We ran DFT (LDA) on ZrTeBrI in R3m and found that its volume is 30.2 Å³ per atom. We ran SevenNet-l3i5 (machine-learned potential) on Mg6TiS8 in Fm-3m (remark: without LO-TO splitting) and found that its highest zone-center phonon frequency is 312 cm⁻¹. When Co5Mo in Cmmm is calculated with SevenNet-l3i5 (machine-learned potential), the lowest optical phonon at the zone centre (negative if imaginary) is 110.8 cm⁻¹. We ran rVV10 on C14H8O2 in P2_1/c (at 1.5 GPa) (remark: doubtful) and found that its hole mass (harmonic mean over directions) is 3.795 m_e.